## hafnium rhodium carbide (Hf3Rh2C2) (I4/mmm), (110)-oriented surface
r²SCAN results
surface formation energy: 1.94 J/m²

## hexagonal BN(0001) grown on ScN(100)
r²SCAN+rVV10 with HSE06 band edges results
valence band offset of the film with respect to the substrate: -3.03 eV
conduction band offset of the film with respect to the substrate: 1.57 eV

## NiSi(011)/CaZn2As2(10-11)
r²SCAN+rVV10 results
remark: this method failed a lab check: work of separation
work of interfacial separation: 1.49 J/m²

## SiO2(101) [P4_12_12] grown on SrAu2O4(110)
r²SCAN+rVV10 with HSE06 band edges results
valence band offset of the film with respect to the substrate: -1.26 eV
conduction band offset of the film with respect to the substrate: 3.16 eV

## CoSi(100) on an InGaAs2(100) [zincblende (110)] substrate
r²SCAN+rVV10 with HSE06 band edges results
remark: this method failed a lab check: a barrier's change between two metals on one substrate
Schottky barrier height for electrons: -0.0254 eV
Schottky barrier height for holes: 0.584 eV

## Hf5BN4 (I4/m)
r²SCAN results
ΔH_f: -1.72 eV per atom

## VSi2/SiGe(110) contact
r²SCAN with HSE06 band edges results
Schottky barrier height for electrons: 0.728 eV
Schottky barrier height for holes: 0.306 eV

## TiSi on SiGe(110)
r²SCAN with HSE06 band edges results
Schottky barrier height for electrons: 0.633 eV
Schottky barrier height for holes: 0.401 eV

## Ta2N(0001)/Nb2AlC(0001)
r²SCAN+rVV10 results
work of interfacial separation: 6.08 J/m²
shortest nearest-neighbour distance across the interface: 3.02 Å
contact potential: 0.0501 eV

## RbTmS2(10-14) grown on InP(110)
r²SCAN+rVV10 with HSE06 band edges results
remark: 4f levels left out
valence band offset of the film with respect to the substrate: -0.916 eV
conduction band offset of the film with respect to the substrate: 0.884 eV

## Zr2Nb2C3 (C2/m), (201) surface
r²SCAN results
surface formation energy: 2.36 J/m²

## Al(111)/WC(10-10)
r²SCAN+rVV10 results
work of interfacial separation: 3.77 J/m²
shortest nearest-neighbour distance across the interface: 2.00 Å
contact potential: -1.36 eV

## Pnma BaI2(100) on Cm AlGa3N4(010) [wurtzite (11-20)]
r²SCAN+rVV10 results
work of interfacial separation: 0.508 J/m²
shortest nearest-neighbour distance across the interface: 2.76 Å
interfacial dipole: 0.154 eV

## Al(100)/Pt2Si(100)
r²SCAN+rVV10 results
work of interfacial separation: 3.21 J/m²
shortest nearest-neighbour distance across the interface: 2.43 Å
contact potential: -1.08 eV

## PrOI(001) grown on tetragonal BaTiO3(100), coincidence cell 2
r²SCAN+rVV10 with HSE06 band edges results
remark: 4f levels left out
valence band offset of the film with respect to the substrate: 0.635 eV
conduction band offset of the film with respect to the substrate: 1.67 eV

## Pt(100) on a GeAsSe(001) substrate
r²SCAN+rVV10 with HSE06 band edges results
remark: this method failed a lab check: a barrier's change between two metals on one substrate
Schottky barrier height for electrons: 1.22 eV
Schottky barrier height for holes: 1.06 eV